Computed values

Compound; Case; Theory; Remark; Result
CH4 adspecies on the Al termination of RuAl(100); -; detailed balance with unit sticking on rev-vdW-DF2; this method missed its lab check on binding energies; "base-10 logarithm of the desorption rate constant in s⁻¹ at 200 °C 11.4; base-10 logarithm of the desorption rate constant in s⁻¹ at 300 °C 11.4; base-10 logarithm of the desorption rate constant in s⁻¹ at 400 °C 11.4"
IrF dissociation step (IrF(a) → Ir(a) + F(a)) on Ir(211) with an existing boron adlayer of 16.4 atoms/nm²; surface cell area 1.09 nm²; rev-vdW-DF2; "this method puts whole depositions too far uphill; the surface itself rearranges; an adsorbed state may be short-lived"; reaction energy at infinite separation of the adsorbed species -1.11 eV
a bilayer of GaSe-type In2SSe (Se-In-In-S from the bottom) on InSe in AbbA CbbC stacking; sites lettered from the bottom, anions in capitals, strained to a common lattice; r2SCAN+rVV10; not checked against measurements; "energy of the top of the valence band measured from the vacuum level on the upper side, at 0.19 of the distance from Γ to K -6.165 eV; layer-projected weight of the valence band maximum (VBM) on layer 1 from the bottom 49 %; layer-projected weight of the valence band maximum (VBM) on layer 2 from the bottom 51 %; E_CBM(Γ) − E_vac (top side) -4.607 eV; layer 1 contribution to the CBM (layers counted from the bottom) 34 %; layer 2 contribution to the CBM (layers counted from the bottom) 66 %"
(101) surface of α-cristobalite SiO2 with a single-silanol density of 4.9 nm⁻²; "C atom (in C9H17HfN2; bonded to H, 2 C and Hf; one of 5 alike) of the adsorbed product of the step O-H* + HfCp(NMe2)3 → O-Hf(C5H5)(NMe2)2* + HNMe2, adsorbate coverage of 0.61 per nm²"; PBEsol ΔSCF on r2SCAN+rVV10 geometries; "not checked against measurements; the product may have lower forms"; carbon 1s core-electron binding energy shift (ΔCEBE) relative to C bonded to H, 2 C and Hf in tris(dimethylamino)cyclopentadienyl hafnium vapor 0.32 eV